Compound	Symmetry	Functional	Result	lab value
GeS₂	P4₂/nmc	r2SCAN+rVV10	effective mass of holes in the a–b plane 0.72 m_e	-
Ba2LaGaTe5	P-1	r2SCAN+rVV10	nearest-neighbour Ga–Te distance 2.57 Å; nearest-neighbour La–Te distance 3.16 Å; nearest-neighbour Ba–Te distance 3.48 Å	-
Ta₂CoP	P2₁/m	DFT-r2SCAN	stiffness matrix element C44 172 GPa; stiffness matrix element C55 129 GPa; stiffness matrix element C66 147 GPa; stiffness matrix element C15 -0.1 GPa; stiffness matrix element C25 3.3 GPa; stiffness matrix element C35 -30.0 GPa	-
Ag₃NpI₂Br₆	C2/m	r2SCAN+rVV10	Np spin moment magnitude (with SOC) 2.83 μB	-
Cs₂KTlCl₆	Fm3̄m	r2SCAN+rVV10 shifted to the HSE06 gap	long-wavelength refractive index 1.70; high-frequency dielectric constant 2.91; RI at 589 nm 1.74; Abbe number 28; energy at which direct absorption first reaches 1 per micrometre 4.08 eV; calculated offset of the absorption onset above the band gap 0.32 eV	-
Ca₄Rh₇As₆	Im3̄m	DFT-r2SCAN	stiffness matrix element C11 195 GPa; stiffness matrix element C12 85.9 GPa; stiffness matrix element C44 81.0 GPa	-
Ba₂AuIn₁₂	P4/nbm	DFT-r2SCAN	electron occupation of the 5p subshell per indium atom 2.1; centroid of the occupied In 5p PDOS (E_F = 0) -2.88 eV	-
Co3Ga2	P4/mmm	DFT-r2SCAN	saturation magnetisation μ_0M_s 0.49 T; spin polarization at the Fermi level -30 %	-
BaYAgS3	C2/m	r2SCAN+rVV10	m*_h,b 0.38 m_e; hole effective mass along the c axis 0.73 m_e; hole effective mass along a* 20 m_e	-
La₂Rh₄PtAs₃	P4̄m2	DFT-r2SCAN	ρ × λ (worst axis) 32.2 ×10⁻¹⁶ Ω m²	-
CuAl₂O₄	Cm	DFT-r2SCAN	formation energy -2.52 eV per atom	CuAl2O4 (Fd-3m): formation enthalpy -1823 kJ/mol (298 K)
ordered K₀.₇₅Na₀.₂₅Se	Immm	r2SCAN+rVV10	electron occupation of the 3p subshell per potassium atom 6.0; centre of gravity of the occupied K 3p states with respect to the top of the valence band -13.83 eV; electron occupation of the 4p subshell per selenium atom 4.8; centre of gravity of the occupied Se 4p states with respect to the top of the valence band -2.12 eV	-
MnTi₃Se₆	R3̄	DFT-r2SCAN	stiffness matrix element C11 119 GPa; stiffness matrix element C12 28.0 GPa; stiffness matrix element C13 24.3 GPa; stiffness matrix element C33 75.4 GPa; stiffness matrix element C44 31.8 GPa; stiffness matrix element C14 -0.9 GPa	-
Cr2Ga	I4/mmm	DFT-r2SCAN	magnetic moment per atom 0.00 Bohr magnetons per atom	-
ZnSbAsO₆	P3̄1c	DFT-r2SCAN	bulk modulus B_0 155 GPa	-
LaIrIn	Pnma	DFT-r2SCAN	mean net atomic charge of La from Bader analysis 1.44 e; mean net atomic charge of Ir from Bader analysis -1.64 e; mean net atomic charge of In from Bader analysis 0.20 e	-